DFT results

half-Heusler MgAuSn
functional: r2SCAN
formation energy from the elements: -0.5 eV atom⁻¹

K$_2$NaSbO$_4$ (P2/c)
functional: HSE06
computed E$_g$^dir: 4.06 eV

NdOsSi$_3$ (I4mm)
functional: r2SCAN
remark: 4f moments left out
total magnetic moment per atom: 0.0 Bohr magnetons per atom

CsV$_6$Sn$_2$Sb$_4$ (C2/m)
functional: r2SCAN+rVV10
maximum local magnetic moment: 1.45 μ_B
μ$_{0M}$: 0.00 T
magnitude of the spin polarisation P at the Fermi energy: 0.00 %
magnetic energy difference ΔE = E$_{other}$ − E$_{FM}$ (lowest-energy other order): -41 meV per magnetic atom